Simulation summary

B2GP-PLYP-D3(BJ)//ωB97X-D3(BJ) gives the gas-phase ion-pair formation e⁻ + CoCp(C2H4)2 → CoCp(C2H4)⁻ + C2H4⁺ + e⁻ (remark: not checked against measurements; the double hybrid and the other functionals disagree; spin-contaminated) a thermodynamic threshold (T = 0 K) of 11.37 eV.
ωB97M-V//ωB97X-D3(BJ) gives the gas-phase dissociative ionization e⁻ + RuI3 → RuI2⁺ + I + 2 e⁻ (remark: not checked against measurements; includes a large, rough spin-orbit shift; a ground state's spin is unsure) a thermodynamic threshold (T = 0 K) of 10.43 eV.
B2GP-PLYP-D3(BJ)//ωB97X-D3(BJ) gives the gas-phase dissociative electron attachment e⁻ + GeEt2 → GeEt + C2H5⁻ (remark: not checked against measurements) a thermodynamic threshold (T = 0 K) of 2.86 eV.
CCSD(T)//ωB97X-D3(BJ) predicts that the gas-phase ion-pair formation e⁻ + GaBr3 → GaBr2⁺ + Br⁻ + e⁻ (remark: not checked against measurements) has a thermodynamic threshold (T = 0 K) of 8.05 eV.
PBE0-D3(BJ)//ωB97X-D3(BJ) predicts that the gas-phase ion-pair formation e⁻ + InMeBr → InBr⁺ + CH3⁻ + e⁻ (remark: not checked against measurements) has a thermodynamic threshold (T = 0 K) of 9.86 eV.
ωB97M-V//ωB97X-D3(BJ) predicts that the gas-phase dissociative electron attachment e⁻ + Mo(NtBu)2Me → Mo(NtBu)Me + NtBu⁻ (remark: not checked against measurements; the double hybrid and the other functionals disagree) has a thermodynamic threshold (T = 0 K) of 4.37 eV.
r2SCAN-D4//ωB97X-D3(BJ) gives the gas-phase dissociative electron attachment e⁻ + SiMe(NHMe) → Si(NHMe) + CH3⁻ (remark: not checked against measurements) a thermodynamic threshold (T = 0 K) of 2.99 eV.
ωB97M-V//ωB97X-D3(BJ) gives the gas-phase dissociative electron attachment e⁻ + i-C3F7 → CF3CF + CF3⁻ (parent molecule: heptafluoroisopropyl radical) (remark: not checked against measurements) a thermodynamic threshold (T = 0 K) of 1.89 eV.
ωB97M-V//ωB97X-D3(BJ) gives the gas-phase dissociative electron attachment e⁻ + BH2(OEt) → BH2⁻ + OEt (remark: not checked against measurements; a ground state's spin is unsure; a structure keeps a stray imaginary mode) a thermodynamic threshold (T = 0 K) of 5.72 eV.
PBE0-D3(BJ)//ωB97X-D3(BJ) predicts that the gas-phase dissociative electron attachment e⁻ + WOCl4(AsH3) → WOCl4⁻ + AsH3 (remark: not checked against measurements) has a thermodynamic threshold (T = 0 K) of -3.19 eV.
B2GP-PLYP-D3(BJ)//ωB97X-D3(BJ) gives the gas-phase reaction e + SnH₂(OH)₂ → OH⁺ + SnH₂(OH) + 2e (remark: not checked against measurements) a thermodynamic threshold (T = 0 K) of 16.87 eV.
PBE0-D3(BJ)//ωB97X-D3(BJ) predicts that the gas-phase dissociative ionization e⁻ + BH2(CO) → BH2⁺ + CO + 2 e⁻ (remark: not checked against measurements) has a thermodynamic threshold (T = 0 K) of 11.00 eV.
CCSD(T)//ωB97X-D3(BJ) gives the gas-phase ion-pair formation e⁻ + MoH(CO)3 → MoH(CO)2⁻ + CO⁺ + e⁻ (remark: not checked against measurements; a ground state's spin is unsure) a thermodynamic threshold (T = 0 K) of 13.69 eV.
r2SCAN-D4//ωB97X-D3(BJ) gives the gas-phase dissociative ionization e⁻ + Hdmpd → CH3C(CH)CH3 + CH3CCH2⁺ + 2 e⁻ (parent molecule: 2,4-dimethyl-1,3-pentadiene) a thermodynamic threshold (T = 0 K) of 11.88 eV.
CCSD(T)//ωB97X-D3(BJ) predicts that the gas-phase ion-pair dissociation e⁻ + GeFI → GeF⁺ + I⁻ + e⁻ (remark: not checked against measurements) has a thermodynamic threshold (T = 0 K) of 7.36 eV.
B2GP-PLYP-D3(BJ)//ωB97X-D3(BJ) gives the gas-phase dissociative electron attachment e⁻ + ZnMeI → ZnI + CH3⁻ (remark: not checked against measurements) a thermodynamic threshold (T = 0 K) of 3.03 eV.
ωB97M-V//ωB97X-D3(BJ) gives OH⁻ formation from Sn(OH)₄ by gas-phase DEA with loss of neutral Sn(OH)₃ (remark: not checked against measurements) a thermodynamic threshold (T = 0 K) of 2.04 eV.
PBE0-D3(BJ)//ωB97X-D3(BJ) predicts that gas-phase dissociative attachment (e + RhF₂(NH₂) → NH₂ + RhF₂⁻) (remark: not checked against measurements; a ground state's spin is unsure) has a thermodynamic threshold (T = 0 K) of -0.54 eV.
r2SCAN-D4//ωB97X-D3(BJ) predicts that the gas-phase reaction e + MoI₂ → MoI + I⁺ + 2e (remark: not checked against measurements; includes a large, rough spin-orbit shift) has a thermodynamic threshold (T = 0 K) of 13.00 eV.
PBE0-D3(BJ)//ωB97X-D3(BJ) predicts that the gas-phase dissociative ionization e⁻ + ZnMe(iPr) → Zn(iPr) + CH3⁺ + 2 e⁻ (remark: not checked against measurements) has a thermodynamic threshold (T = 0 K) of 12.88 eV.
ωB97M-V//ωB97X-D3(BJ) predicts that the gas-phase dissociative ionization e⁻ + HMe-amd → Me-amd⁺ (rearranged) + H + 2 e⁻ (parent molecule: N,N'-dimethylacetamidine) has a thermodynamic threshold (T = 0 K) of 12.21 eV.
ωB97M-V//ωB97X-D3(BJ) predicts that the gas-phase dissociative ionization e⁻ + B(OiPr)3 → B(OiPr)2⁺ + OiPr + 2 e⁻ (remark: not checked against measurements) has a thermodynamic threshold (T = 0 K) of 11.27 eV.
ωB97M-V//ωB97X-D3(BJ) gives the gas-phase dissociative electron attachment e⁻ + PH(OMe) → PH⁻ + OCH3 (remark: not checked against measurements) a thermodynamic threshold (T = 0 K) of 2.35 eV.
B2GP-PLYP-D3(BJ)//ωB97X-D3(BJ) predicts that the gas-phase dissociative electron attachment e⁻ + GeHMe → GeH⁻ + CH3 (remark: not checked against measurements) has a thermodynamic threshold (T = 0 K) of 1.57 eV.
r2SCAN-D4//ωB97X-D3(BJ) predicts that the gas-phase dissociative ionization e⁻ + AsH2(OMe) → AsH(OMe)⁺ + H + 2 e⁻ (remark: not checked against measurements) has a thermodynamic threshold (T = 0 K) of 10.92 eV.
PBE0-D3(BJ)//ωB97X-D3(BJ) predicts that loss of a neutral Mo atom on electron ionization of gaseous Mo(PH₃) to leave PH₃⁺ and 2 free electrons (remark: not checked against measurements; a species has a lower, rearranged form) has a thermodynamic threshold (T = 0 K) of 9.94 eV.
CCSD(T)//ωB97X-D3(BJ) gives the dissociative attachment process e + GeH₂(GeH₃) → H + GeH(GeH₃)⁻ in the gas phase (remark: not checked against measurements) a thermodynamic threshold (T = 0 K) of 0.90 eV.
r2SCAN-D4//ωB97X-D3(BJ) gives dissociative attachment (e + IrBr → Ir + Br⁻, gas phase) (remark: not checked against measurements) a thermodynamic threshold (T = 0 K) of -0.09 eV.
B2GP-PLYP-D3(BJ)//ωB97X-D3(BJ) predicts that the gas-phase dissociative electron attachment e⁻ + CrF2 → CrF⁻ + F (remark: not checked against measurements) has a thermodynamic threshold (T = 0 K) of 4.32 eV.
ωB97M-V//ωB97X-D3(BJ) predicts that the gas-phase reaction e + Mo(O)HCl → Mo(O)H + Cl⁺ + 2e (remark: not checked against measurements) has a thermodynamic threshold (T = 0 K) of 17.66 eV.
ωB97M-V//ωB97X-D3(BJ) gives the gas-phase reaction e + SiHF₂Br → SiHF₂ + Br⁺ + 2e (remark: not checked against measurements) a thermodynamic threshold (T = 0 K) of 15.92 eV.
CCSD(T)//ωB97X-D3(BJ) predicts that the gas-phase dissociative ionization e⁻ + AgCl(CNMe) → Ag(CNMe) + Cl⁺ + 2 e⁻ (CNMe: methyl isocyanide) (remark: not checked against measurements) has a thermodynamic threshold (T = 0 K) of 17.45 eV.